We ran r2SCAN+rVV10 on orthorhombic CsLuO2 in Pna21, no. 33 and found that its volume is 22.4 Å³ per atom.
We ran DFT (r2SCAN) on monoclinic Au5CdPt in Cm, no. 8 and found that its volume is 17.4 Å³ per atom.
When a (100)-oriented surface of monoclinic AcBO3 in P21/m, no. 11 is calculated with r2SCAN+rVV10, the surface energy is 0.94 J/m².
When chalcopyrite LiGaTe2 in I-42d is calculated with hybrid DFT (HSE06), the calculated band gap is 2.50 eV. Experimentally, it has a band gap of 2.31 eV (chalcopyrite).
We ran our DFT code (PBE) on hBN co-doped with C (B sites (-1,0), (1,2) and N sites (0,1), (1,1)), O (N site (-1,1)) and Be (B site (-1,1)) at (+2.5, +2.5)% applied strain and found that its zero-phonon line is 2.317 eV, its Huang-Rhys factor S is 2.72, its radiative lifetime is 13.9 ns, its Stark dipole is 13.2 D and its triplet above the ground state is 1.87 eV.
When Si: the Si(001) surface with 1 B, 1 Cl and 2 Si added, structure 96fc90 is calculated with our DFT code (PBEsol), the energy from the start is -0.08 eV.
We ran r2SCAN+D4 on trigonal germanium monosulfide (GeS) in P-3m1, no. 164 and found that its formation energy is -0.20 eV per atom. Experimentally, GeS (Pnma) has a formation enthalpy of -69 kJ/mol (298 K).
When GeO2–SnO2 alloy (45% SnO2) doped with Al to 10^15.6 cm⁻³, grown at 700 °C, anion share 0.9 and a hydrogen partial pressure of 10^0 bar, with a post-growth anneal at 200 °C is calculated with VASP (PBEsol with hybrid band edges) (remark: hydrogen from H2 or its compound with the anion, whichever gives it the lower chemical potential), the acceptor level is 0.632 eV.